First-principles data

Formula	Space group	System	Functional	Remark	Mean Fermi velocity [×10⁵ m/s]
BaCd11	#141	at the r2SCAN equilibrium geometry	DFT-HSE06	-	9.10
LaCuSn	#194	at the r2SCAN equilibrium geometry	LAK	-	5.38
YAlGe	Cmcm	r2SCAN structure, axes a < c < b	r2SCAN with spin–orbit coupling	-	7.50
SrPtGe	#198	at the r2SCAN equilibrium geometry	DFT-PBEsol	-	5.90
YCoC2	#38	r²SCAN geometry, a < b < c setting	DFT-HSE06	-	3.05
YAuGe	#186	at the r2SCAN equilibrium geometry	LAK	-	4.18
δ′-NbN	#194	at the r2SCAN equilibrium geometry	r2SCAN with spin–orbit coupling	-	4.91
Ca5Au2	#15	r2SCAN-optimized geometry with lattice parameters b < c < a	r2SCAN with spin–orbit coupling	-	3.37
Ta5Ga3	I4/mcm	r2SCAN structure	LAK	-	3.30
B2 TiRh	-	at the r2SCAN equilibrium geometry	r2SCAN with spin–orbit coupling	the lattice has imaginary phonons at 295 K in one or more functionals	4.12
CaNiH3	#221	at the r2SCAN equilibrium geometry	DFT-HSE06	-	9.08
Pd5Pb3	#15	r2SCAN-optimized geometry, lattice parameters a > b > c	LAK	-	4.47
SrPtIn	#62	r2SCAN-relaxed structure, b < a < c	DFT-r2SCAN	-	5.89
Nb7B6C3	#65	r²SCAN geometry, a < c < b setting	DFT-r2SCAN	-	5.24
TiPdSi	Pnma	r2SCAN structure, axes b < a < c	r2SCAN with spin–orbit coupling	-	2.34
Sr2PbGe2	#65	r²SCAN geometry, a < c < b setting	DFT-HSE06	-	8.94
SrAlSi	#187	at the r2SCAN equilibrium geometry	r2SCAN with spin–orbit coupling	-	6.42
CaPdSn2	#63	r²SCAN geometry, a < c < b setting	LAK	-	8.37
CaCu2Ge2	#139	at the r2SCAN equilibrium geometry	DFT-r2SCAN	-	9.17
YRh4B4	P42/nmc	r2SCAN structure	r2SCAN with spin–orbit coupling	-	3.79
Nb5Ga13	#65	r2SCAN-relaxed structure, c < a < b	r2SCAN with spin–orbit coupling	-	4.56
Ru9Zn7Sb8	#225	at the r2SCAN equilibrium geometry	LAK	-	3.53
LuNiAl	P-62m	r2SCAN structure	DFT-HSE06	-	6.04
ScPdGe	#189	at the r2SCAN equilibrium geometry	LAK	-	4.28